Simulation summary

Compound; Symmetry; Theory; v_t (polycrystal) [km/s]; Debye temperature derived from elastic moduli [K]
BaSr5ZrO8; Immm; rigid-ion Morse (force field); 2.815; 353.8